{"formula": "Ta(NMe2)5 adsorbed on bare rutile TiO2(110)", "case": "molecularly adsorbed at 0.87 per nm²", "xc": "rev-vdW-DF2//r²SCAN+rVV10", "remark": "not checked against measurements; the gap nearly closes, so it's sensitive to the cell and method; depends on the slab's thickness", "binding energy to the surface (negative if bound) [eV]": -0.98}
{"formula": "Mn on the Ni site at the (110) twin boundary in MnP-type NiSi", "case": "area per solute atom of 0.68 nm²", "xc": "PBEsol", "remark": "not checked against measurements; the fracture surfaces are metastable", "change in ideal work of separation per segregant atom, Rice-Wang thermodynamic model, segregant at its most favourable site on either fracture surface (negative if embrittling) [eV]": 0.73}